Computed values

1. Ni₂RhCu₅ (Pbam): DFT (r2SCAN) reflectivity (450 nm) 60 %, reflectivity (550 nm) 62 %, reflectivity (633 nm) 65 %, reflectivity (650 nm) 66 %
2. Sc₃SnO (P4/mbm): DFT (r2SCAN) reflectivity (450 nm) 41 %, reflectivity (550 nm) 36 %, reflectivity (633 nm) 40 %, reflectivity (650 nm) 41 %
3. CuAgIn (Ima2): DFT (r2SCAN) reflectivity (450 nm) 76 %, reflectivity (550 nm) 75 %, reflectivity (633 nm) 75 %, reflectivity (650 nm) 75 %
4. Ta4CuGe (I422): DFT (r2SCAN) reflectivity (450 nm) 50 %, reflectivity (550 nm) 49 %, reflectivity (633 nm) 49 %, reflectivity (650 nm) 50 %
5. Sr₂Au₄SnSb₃ (P4̄m2): r2SCAN+rVV10 reflectivity (450 nm) 47 %, reflectivity (550 nm) 50 %, reflectivity (633 nm) 47 %, reflectivity (650 nm) 46 %
6. La₃NiPd (P2₁/m): DFT (r2SCAN) reflectivity (450 nm) 52 %, reflectivity (550 nm) 59 %, reflectivity (633 nm) 63 %, reflectivity (650 nm) 63 %
7. TeSe₂ (Cmmm): r2SCAN+rVV10 reflectivity (450 nm) 48 %, reflectivity (550 nm) 57 %, reflectivity (633 nm) 53 %, reflectivity (650 nm) 53 %
8. Ca₂Cu₄SnAs₃ (P4̄m2): DFT (r2SCAN) reflectivity (450 nm) 41 %, reflectivity (550 nm) 36 %, reflectivity (633 nm) 39 %, reflectivity (650 nm) 40 %
9. Ca₂MgCu₃ (R3̄m): DFT (r2SCAN) reflectivity (450 nm) 49 %, reflectivity (550 nm) 77 %, reflectivity (633 nm) 82 %, reflectivity (650 nm) 83 %
10. Ni₂RhSb₆ (P3̄1m): DFT (r2SCAN) reflectivity (450 nm) 66 %, reflectivity (550 nm) 67 %, reflectivity (633 nm) 64 %, reflectivity (650 nm) 63 %
11. Y₆Rh₂Al (Immm): DFT (r2SCAN) reflectivity (450 nm) 51 %, reflectivity (550 nm) 56 %, reflectivity (633 nm) 52 %, reflectivity (650 nm) 53 %
12. HfTaMo (Amm2): DFT (r2SCAN) reflectivity (450 nm) 59 %, reflectivity (550 nm) 61 %, reflectivity (633 nm) 60 %, reflectivity (650 nm) 60 %
13. Pt₂CuAg (R3m): DFT (r2SCAN) reflectivity (450 nm) 56 %, reflectivity (550 nm) 62 %, reflectivity (633 nm) 65 %, reflectivity (650 nm) 66 %
14. ScTaAl4 (F-43m): DFT (r2SCAN) reflectivity (450 nm) 57 %, reflectivity (550 nm) 60 %, reflectivity (633 nm) 58 %, reflectivity (650 nm) 59 %
15. SrLa3Al8 (R3m): DFT (r2SCAN) reflectivity (450 nm) 59 %, reflectivity (550 nm) 61 %, reflectivity (633 nm) 60 %, reflectivity (650 nm) 60 %
16. CaSn₃ (P4mm): DFT (r2SCAN) reflectivity (450 nm) 78 %, reflectivity (550 nm) 81 %, reflectivity (633 nm) 80 %, reflectivity (650 nm) 80 %
17. CaYCu₂Ge₂ (P3̄m1): DFT (r2SCAN) reflectivity (450 nm) 39 %, reflectivity (550 nm) 58 %, reflectivity (633 nm) 61 %, reflectivity (650 nm) 60 %
18. BaLa₃Mg₄ (Pmmm): DFT (r2SCAN) reflectivity (450 nm) 51 %, reflectivity (550 nm) 56 %, reflectivity (633 nm) 58 %, reflectivity (650 nm) 58 %
19. CaMg₃Zn₃ (P2₁/m): DFT (r2SCAN) reflectivity (450 nm) 73 %, reflectivity (550 nm) 72 %, reflectivity (633 nm) 69 %, reflectivity (650 nm) 69 %
20. Mn₂RuN (R3m): DFT (r2SCAN) reflectivity (450 nm) 59 %, reflectivity (550 nm) 58 %, reflectivity (633 nm) 58 %, reflectivity (650 nm) 59 %
21. La2ScPd3Sn4 (P-4m2): DFT (r2SCAN) reflectivity (450 nm) 45 %, reflectivity (550 nm) 50 %, reflectivity (633 nm) 48 %, reflectivity (650 nm) 49 %
22. CaLaPd₄Si₄ (P4/mmm): DFT (r2SCAN) reflectivity (450 nm) 38 %, reflectivity (550 nm) 52 %, reflectivity (633 nm) 62 %, reflectivity (650 nm) 64 %
23. TaPd₉Sn₂ (P4/mmm): DFT (r2SCAN) reflectivity (450 nm) 57 %, reflectivity (550 nm) 64 %, reflectivity (633 nm) 64 %, reflectivity (650 nm) 64 %
24. Ca₂BiO₄ (Pbam): DFT (r2SCAN) reflectivity (450 nm) 20 %, reflectivity (550 nm) 16 %, reflectivity (633 nm) 13 %, reflectivity (650 nm) 13 %